Simulation summary

formula & space group & system & theory & work function [eV] \\
\hline
orthorhombic Ag2CoCu & #40 & (100) surface plane, 6.5-Å-thick slab & PBEsol & 4.76 \\